Zr10GaSb6 (P-31m) / r²SCAN / electrons per atom (filled shells, Sb 5s) 1.5 / band centre from the Fermi level (filled shells, Sb 5s) -10.44 eV / electrons per atom (filled shells, Sb 5p) 3.5 / band centre from the Fermi level (filled shells, Sb 5p) -3.84 eV
Bi3OTe3 (P63/m) / r²SCAN+rVV10 / electrons per atom (filled shells, Te 5s) 1.9 / band centre from the Fermi level (filled shells, Te 5s) -11.64 eV / electrons per atom (filled shells, Te 5p) 4.3 / band centre from the Fermi level (filled shells, Te 5p) -3.04 eV
Au7Sn3 (C2/m) / r²SCAN / electrons per atom (filled shells, Au 5d) 9.7 / band centre from the Fermi level (filled shells, Au 5d) -4.57 eV / electrons per atom (filled shells, Sn 5s) 1.7 / band centre from the Fermi level (filled shells, Sn 5s) -7.08 eV / electrons per atom (filled shells, Sn 5p) 2.6 / band centre from the Fermi level (filled shells, Sn 5p) -3.91 eV
iron tungstate (Cmmm) / r²SCAN+U / electrons per atom (filled shells, Fe 3d) 5.6 / band centre from the valence band top (filled shells, Fe 3d) -7.06 eV / electrons per atom (filled shells, W 5d) 3.2 / band centre from the valence band top (filled shells, W 5d) -4.75 eV / electrons per atom (filled shells, O 2p) 5.0 / band centre from the valence band top (filled shells, O 2p) -4.22 eV
MgPdTe (Pnma) / r²SCAN / electrons per atom (filled shells, Pd 4d) 9.5 / band centre from the Fermi level (filled shells, Pd 4d) -3.50 eV / electrons per atom (filled shells, Te 5s) 1.8 / band centre from the Fermi level (filled shells, Te 5s) -12.53 eV / electrons per atom (filled shells, Te 5p) 4.9 / band centre from the Fermi level (filled shells, Te 5p) -4.10 eV
Mg2Rh5B2Sb (P4/mbm) / r²SCAN / electrons per atom (filled shells, Rh 4d) 8.4 / band centre from the Fermi level (filled shells, Rh 4d) -3.23 eV / electrons per atom (filled shells, B 2p) 2.5 / band centre from the Fermi level (filled shells, B 2p) -4.81 eV / electrons per atom (filled shells, Sb 5s) 1.5 / band centre from the Fermi level (filled shells, Sb 5s) -11.26 eV
lenaite (silver iron sulfide) / r²SCAN / electrons per atom (filled shells, Ag 4d) 9.8 / band centre from the valence band top (filled shells, Ag 4d) -3.23 eV / electrons per atom (filled shells, Fe 3d) 6.2 / band centre from the valence band top (filled shells, Fe 3d) -3.77 eV / electrons per atom (filled shells, S 3p) 4.9 / band centre from the valence band top (filled shells, S 3p) -3.15 eV
Sc2TaRh5B2 (P4/mbm) / r²SCAN / electrons per atom (filled shells, Sc 3d) 1.7 / band centre from the Fermi level (filled shells, Sc 3d) -3.08 eV / electrons per atom (filled shells, Ta 5d) 3.7 / band centre from the Fermi level (filled shells, Ta 5d) -3.65 eV / electrons per atom (filled shells, Rh 4d) 8.2 / band centre from the Fermi level (filled shells, Rh 4d) -3.65 eV
Ba2LaSbO6 (Fm-3m) / r²SCAN / electrons per atom (filled shells, Ba 5p) 5.9 / band centre from the valence band top (filled shells, Ba 5p) -11.11 eV / electrons per atom (filled shells, La 5d) 1.4 / band centre from the valence band top (filled shells, La 5d) -2.31 eV / electrons per atom (filled shells, La 4f) 0.3 / band centre from the valence band top (filled shells, La 4f) -1.27 eV
zirconia (Pbca) / r²SCAN / electrons per atom (filled shells, Zr 4d) 1.7 / band centre from the valence band top (filled shells, Zr 4d) -2.93 eV / electrons per atom (filled shells, O 2p) 4.9 / band centre from the valence band top (filled shells, O 2p) -1.92 eV
NaPb2YBr8 (P2/m) / r²SCAN+rVV10 / electrons per atom (filled shells, Pb 6s) 2.0 / band centre from the valence band top (filled shells, Pb 6s) -6.37 eV / electrons per atom (filled shells, Pb 6p) 1.3 / electrons per atom (filled shells, Y 4d) 1.6 / electrons per atom (filled shells, Br 4p) 5.4 / band centre from the valence band top (filled shells, Br 4p) -1.64 eV
C8H8Br2O (P21) / r²SCAN+rVV10 / electrons per atom (filled shells, Br 4p) 5.0 / band centre from the valence band top (filled shells, Br 4p) -2.72 eV
C9H9ClO (Fdd2) / r²SCAN+rVV10 / electrons per atom (filled shells, Cl 3p) 5.1 / band centre from the valence band top (filled shells, Cl 3p) -3.03 eV
Hf4CuGa (P4/mcc) / r²SCAN / electrons per atom (filled shells, Hf 5d) 3.0 / band centre from the Fermi level (filled shells, Hf 5d) -1.43 eV / electrons per atom (filled shells, Cu 3d) 9.6 / band centre from the Fermi level (filled shells, Cu 3d) -3.72 eV / electrons per atom (filled shells, Ga 4s) 1.0 / band centre from the Fermi level (filled shells, Ga 4s) -6.67 eV
MgGa2Al2 (C2/c) / r²SCAN / electrons per atom (filled shells, Ga 4s) 1.3 / band centre from the Fermi level (filled shells, Ga 4s) -5.76 eV / electrons per atom (filled shells, Ga 4p) 2.3 / band centre from the Fermi level (filled shells, Ga 4p) -3.79 eV / electrons per atom (filled shells, Al 3p) 2.1 / band centre from the Fermi level (filled shells, Al 3p) -4.37 eV
phosphenic fluoride (P212121) / r²SCAN+rVV10 / electrons per atom (filled shells, P 3p) 1.1 / band centre from the valence band top (filled shells, P 3p) -5.88 eV / electrons per atom (filled shells, O 2p) 5.0 / band centre from the valence band top (filled shells, O 2p) -2.75 eV / electrons per atom (filled shells, F 2p) 5.5 / band centre from the valence band top (filled shells, F 2p) -5.02 eV
Hf3Pd2Zn7 (R-3m) / r²SCAN / electrons per atom (filled shells, Hf 5d) 3.4 / band centre from the Fermi level (filled shells, Hf 5d) -1.93 eV / electrons per atom (filled shells, Pd 4d) 9.4 / band centre from the Fermi level (filled shells, Pd 4d) -3.37 eV / electrons per atom (filled shells, Zn 3d) 9.9 / band centre from the Fermi level (filled shells, Zn 3d) -7.50 eV
Zr6FeZn2 (P-62m) / r²SCAN / electrons per atom (filled shells, Zr 4d) 3.2 / band centre from the Fermi level (filled shells, Zr 4d) -1.46 eV / electrons per atom (filled shells, Fe 3d) 6.9 / band centre from the Fermi level (filled shells, Fe 3d) -1.98 eV / electrons per atom (filled shells, Zn 3d) 9.9 / band centre from the Fermi level (filled shells, Zn 3d) -6.98 eV
La2Pd6Sn (P-3m1) / r²SCAN / electrons per atom (filled shells, Sn 5s) 1.3 / band centre from the Fermi level (filled shells, Sn 5s) -8.14 eV / electrons per atom (filled shells, Sn 5p) 2.6 / band centre from the Fermi level (filled shells, Sn 5p) -3.49 eV
Ca6Sn2ON (Fm-3m) / r²SCAN / electrons per atom (filled shells, Sn 5s) 1.7 / band centre from the Fermi level (filled shells, Sn 5s) -6.45 eV / electrons per atom (filled shells, Sn 5p) 4.3 / band centre from the Fermi level (filled shells, Sn 5p) -0.88 eV / electrons per atom (filled shells, O 2p) 5.4 / band centre from the Fermi level (filled shells, O 2p) -3.75 eV
Ba2CaPuO6 (C2/m) / r²SCAN+U / electrons per atom (filled shells, Ba 5p) 5.9 / band centre from the valence band top (filled shells, Ba 5p) -11.50 eV / electrons per atom (filled shells, Pu 6d) 1.7 / band centre from the valence band top (filled shells, Pu 6d) -3.54 eV / electrons per atom (filled shells, Pu 5f) 4.7 / band centre from the valence band top (filled shells, Pu 5f) -2.17 eV
La4Zn2Al (R-3m) / r²SCAN / electrons per atom (filled shells, La 5d) 2.5 / band centre from the Fermi level (filled shells, La 5d) -1.39 eV / electrons per atom (filled shells, La 4f) 0.1 / band centre from the Fermi level (filled shells, La 4f) -0.89 eV / electrons per atom (filled shells, Zn 3d) 9.9 / band centre from the Fermi level (filled shells, Zn 3d) -7.19 eV
Sc3TiAs4 (Cmmm) / r²SCAN / electrons per atom (filled shells, Sc 3d) 1.8 / electrons per atom (filled shells, Ti 3d) 2.8 / band centre from the Fermi level (filled shells, Ti 3d) -2.68 eV / electrons per atom (filled shells, As 4s) 1.6 / band centre from the Fermi level (filled shells, As 4s) -11.27 eV / electrons per atom (filled shells, As 4p) 4.0
Na2MnF4 (Pbam) / r²SCAN+U / electrons per atom (filled shells, Mn 3d) 5.2 / band centre from the valence band top (filled shells, Mn 3d) -1.93 eV / electrons per atom (filled shells, F 2p) 5.8 / band centre from the valence band top (filled shells, F 2p) -4.22 eV
TlPa2S5 (I4/mcm) / r²SCAN+rVV10 / electrons per atom (filled shells, Tl 6s) 1.9 / band centre from the valence band top (filled shells, Tl 6s) -4.31 eV / electrons per atom (filled shells, Tl 6p) 0.8 / electrons per atom (filled shells, Pa 6d) 2.6 / electrons per atom (filled shells, Pa 5f) 1.7 / band centre from the valence band top (filled shells, Pa 5f) -1.77 eV
Tl3USn2S6 (C2/m) / r²SCAN+rVV10 / electrons per atom (filled shells, Sn 5s) 1.9 / band centre from the valence band top (filled shells, Sn 5s) -4.95 eV / electrons per atom (filled shells, Sn 5p) 1.6 / electrons per atom (filled shells, S 3p) 4.5 / band centre from the valence band top (filled shells, S 3p) -2.56 eV
TiTa2B2 (P4/mbm) / r²SCAN / electrons per atom (filled shells, Ti 3d) 2.9 / band centre from the Fermi level (filled shells, Ti 3d) -1.46 eV / electrons per atom (filled shells, Ta 5d) 3.9 / band centre from the Fermi level (filled shells, Ta 5d) -2.46 eV / electrons per atom (filled shells, B 2p) 2.6 / band centre from the Fermi level (filled shells, B 2p) -3.38 eV
C7H4Cl4FGaO (P21/m) / r²SCAN+rVV10 / electrons per atom (filled shells, C 2p) 2.6 / band centre from the valence band top (filled shells, C 2p) -4.43 eV / electrons per atom (filled shells, O 2p) 4.5 / band centre from the valence band top (filled shells, O 2p) -4.55 eV / electrons per atom (filled shells, Cl 3p) 5.3 / band centre from the valence band top (filled shells, Cl 3p) -1.62 eV
Na6MgO4 (P63mc) / r²SCAN / electrons per atom (filled shells, O 2p) 5.4 / band centre from the valence band top (filled shells, O 2p) -0.71 eV
Sc2CoAl3 (P63/mmc) / r²SCAN / electrons per atom (filled shells, Sc 3d) 1.8 / band centre from the Fermi level (filled shells, Sc 3d) -1.67 eV / electrons per atom (filled shells, Co 3d) 8.0 / band centre from the Fermi level (filled shells, Co 3d) -1.63 eV / electrons per atom (filled shells, Al 3p) 2.5 / band centre from the Fermi level (filled shells, Al 3p) -3.13 eV
Chevrel phase HoMo6S8 / r²SCAN / electrons per atom (filled shells, Ho 5d) 1.7 / electrons per atom (filled shells, Mo 4d) 5.2 / band centre from the Fermi level (filled shells, Mo 4d) -2.65 eV / electrons per atom (filled shells, S 3p) 4.5 / band centre from the Fermi level (filled shells, S 3p) -3.96 eV
KMnBrCl2 (P4/mmm) / r²SCAN+U+rVV10 / electrons per atom (filled shells, Cl 3p) 5.7 / band centre from the valence band top (filled shells, Cl 3p) -1.92 eV